Computed values

LAK on r2SCAN geometries gives Zn-doped cubic BN (F-43m) with 3.12% of the B sites substituted (2.7×10²¹ cm⁻³) (periodic array of neutral dopants, at the undoped r2SCAN lattice, no spin-orbit coupling) (remark: not checked against measurements; its carriers are neither clearly free nor bound; the valence band edge is ill-defined) a minority-spin VB edge shift (doped − undoped), lowest split level of -0.585 eV, a minority-spin spectral weight carried by the lowest level arising from the splitting of the valence band maximum (VBM) of 43 %, a change in energy with doping of the next-to-lowest level split from the top of the valence band, for minority spin of 0.559 eV and a spectral weight of the second-lowest-energy component of the split valence band maximum in the minority-spin channel of 52 %.
TASK on r2SCAN geometries gives β-phase Ga2O3 (C2/m) doped on Ga sites to Tl/(Tl + Ga) = 1.67 at.% (6.3×10²⁰ Tl atoms/cm³) (periodic array of neutral dopants, site beside 6 O, at the undoped r2SCAN lattice, site symmetry m, no spin-orbit coupling) (remark: not checked against measurements; another form is close in energy, and other methods may prefer it) a doping-induced shift of the lowest sublevel of the split valence band edge of -0.130 eV, a spectral weight (SW) of the lowest of the levels split from the top of the valence band of 8 %, a dopant-induced energy shift of the second-lowest-lying state split from the valence-band edge of -0.058 eV, a VBM spectral weight (second split component from the bottom) of 7 %, a third-lowest valence band edge sublevel shift on doping of 0.015 eV and a spectral weight of the third-lowest VBM-derived level of 81 %.
LAK on r2SCAN geometries gives MgZnO2 (Pmc21) with Sb on 3.12% of the Zn sites (6.6×10²⁰ cm⁻³) (ordered alloy, periodic array of neutral dopants, at the undoped r2SCAN lattice, site symmetry m, no spin-orbit coupling) (remark: not checked against measurements; another form is close in energy, and other methods may prefer it) a doping-induced shift of the lowest sublevel of the split valence band edge of -0.076 eV, a spectral weight (SW) of the lowest of the levels split from the top of the valence band of 34 %, a dopant-induced energy shift of the second-lowest-lying state split from the valence-band edge of 0.031 eV and a VBM spectral weight (second split component from the bottom) of 57 %.
TASK on r2SCAN geometries predicts that Pmc2₁ MgZnO2 with an H-for-O substitution level of 1.56% (6.6×10²⁰ cm⁻³) (ordered alloy, periodic array of neutral dopants, site beside 2 Mg and 2 Zn, at the undoped r2SCAN lattice, site symmetry m, no spin-orbit coupling) (remark: not checked against measurements; another form is close in energy, and other methods may prefer it) has a doping-induced shift of the lowest sublevel of the split valence band edge of -0.056 eV, a spectral weight (SW) of the lowest of the levels split from the top of the valence band of 29 %, a dopant-induced energy shift of the second-lowest-lying state split from the valence-band edge of 0.015 eV and a VBM spectral weight (second split component from the bottom) of 61 %.
HSE06 on r2SCAN geometries predicts that P-4m2 Si3Ge with 7.5×10²⁰ Cd atoms/cm³ occupying 6.25% of the Ge positions (ordered alloy, periodic array of neutral dopants, at the undoped r2SCAN lattice, no spin-orbit coupling) (remark: not checked against measurements; its carriers are neither clearly free nor bound; the valence band edge is ill-defined) has a minority-spin VB edge shift (doped − undoped), lowest split level of -0.496 eV, a minority-spin spectral weight carried by the lowest level arising from the splitting of the valence band maximum (VBM) of 37 %, a change in energy with doping of the next-to-lowest level split from the top of the valence band, for minority spin of 0.536 eV and a spectral weight of the second-lowest-energy component of the split valence band maximum in the minority-spin channel of 61 %.
LAK on r2SCAN+rVV10 geometries predicts that 2H-WSe2 (P63/mmc) with Ru on 4.17% of the W sites (6.7×10²⁰ cm⁻³) (bulk layered crystal, periodic array of neutral dopants, at the undoped r2SCAN+rVV10 lattice, site symmetry mm2, no spin-orbit coupling) (remark: not checked against measurements; another form is close in energy, and other methods may prefer it) has a doping-induced shift of the lowest sublevel of the split valence band edge of -0.112 eV, a spectral weight (SW) of the lowest of the levels split from the top of the valence band of 80 %, a dopant-induced energy shift of the second-lowest-lying state split from the valence-band edge of 0.304 eV and a VBM spectral weight (second split component from the bottom) of 14 %.